First-principles data

| Crystal | Symmetry | Case | Theory | Remark | Result |
|---|---|---|---|---|---|
| tetragonal C4Cr4Y | I4/m | - | GGA-PBEsol | - | calculated energy band gap 0.00 eV |
| monoclinic HfSe12Zr3 | Cm | - | HSE06+D3 | - | atomic volume 24.1 Å3/atom |
| monoclinic As3Cd2PSi2 | C2 | P1 site ordering, fraction of unlike pairs = 67% | PET-OMat-S (machine-learned potential) | - | atomic volume 24.0 Å3/atom |
| RuCo2NiAl2 | P3m1 | - | GGA-PBEsol | - | magnetic moment per atom 0.29 μ_B/atom |
| L12 GeNi3 | Pm-3m | - | PET-OMat-S (machine-learned potential) | - | atomic volume 11.4 Å3/atom |
| CoPt2Cu5 | I4/mmm | on the lattice of CoPt2Ni5 | PBEsol+DMFT | - | highest long-lived on-site d-electron moment in the paramagnetic (PM) phase 1.591 Bohr magnetons; maximum instantaneous local moment of a d shell 1.814 Bohr magnetons; m*/m_band 3.613 |
| C4H3OsO4P | Cc | - | M06-2X | - | calculated min. direct gap 6.966 eV |
| monoclinic C4H10Se | P2_1 | under an applied pressure of 2 GPa | mTASK | - | effective mass of electrons 1.44 m_0 |
| trigonal Cl6FeKLu | P312 | - | SevenNet-l3i5 (machine-learned potential) | - | stiffness matrix element C44 6.71 GPa; ν (Hill average) 0.354; polycrystalline longitudinal sound velocity 2.976 km/s; isotropic aggregate VS 1.415 km/s; Debye temperature from elastic wave velocities 154.4 K |
| trigonal F6MgSrZn | P312 | ε_biax = -0.5% in the (0001) plane | AM05 | - | calculated min. direct gap 5.489 eV |
| Zn2MgWO6 | P21/c | - | r²SCAN | - | photon energy at which the absorption coefficient reaches 10 μm⁻¹ 3.406 eV; reflectivity R(λ = 589 nm) 18.02 %; n at 589 nm 2.476; extinction coefficient k at 589 nm 0.000; n at 193 nm 1.605; extinction coefficient k at 193 nm 0.589 |
| triclinic C6H12AgN2O8 | P-1 | ε_biax = +1.2% in the (001) plane | HSE06+D3(BJ) | - | DOS near EF (about ±0.4 eV) 0.096 states/eV per atom |
| nitronium nitrate (N2O5) | - | under an applied pressure of 0.5 GPa | rev-vdW-DF2 | - | effective mass of electrons 7.74 m_0 |
| orthorhombic Al2CdCo4Mn | Pmmm | - | HSE06 | doubtful: the cell isn't fully relaxed | lowest zone-centre optic mode frequency (negative when imaginary) -36.35 cm⁻¹ |
| SrIr3Ga2 | P6/mmm | - | SG4 | doubtful | DOS near EF (about ±0.2 eV) 0.519 states/eV per atom |
| trigonal C4MoSi2Ta | P3m1 | P3m1 site ordering, fraction of unlike pairs = 20% | PBEsol+DMFT | - | calculated energy band gap 0.00 eV |
| monoclinic BrMgSbTe2 | C2/m | at the lattice parameters of MgSbTe2I | GW (G₀W₀@r2SCAN) | - | calculated energy band gap 2.00 eV |
| trigonal Ca3NbO9TaZn | P3m1 | - | HSE06 | - | calculated min. direct gap 4.932 eV |
| rhombohedral BaBrSbSr | R3m | - | SevenNet-0 (machine-learned potential) | - | enthalpy of formation -1.54 eV/atom |
| tetragonal Ni2TiZn3 | P4/mmm | - | AM05 | - | DOS near EF (about ±0.2 eV) 0.737 states/eV per atom |
| orthorhombic Mn2O5Sr3 | Immm | - | r²SCAN | - | magnetic moment per atom 0.69 μ_B/atom |
| monoclinic MgO4TiV | Cm | - | r²SCAN | not the ground state | ⟨d⟩ from the Mg site to its 3 NNs 1.967 Å |
| hexagonal PdTe | - | strained +2.25% in shear between [0001] and [1-100] | mBEEF | - | DOS near EF (about ±0.2 eV) 0.499 states/eV per atom; avg. Fermi velocity vF 6.057 10⁵ m/s |
| rhombohedral B5BiP2Sb2 | R3m | - | r²SCAN | - | atomic volume 16.0 Å3/atom |